{"compound": "CaMgSc4In6", "space_group": "C2/m", "method": "optB88-vdW", "remark": "doubtful: it includes the strain energy of another functional's geometry", "energy of mixing from MgSc2In3 and CaSc2In3 in the Cmmm structure [meV/atom]": 13.65}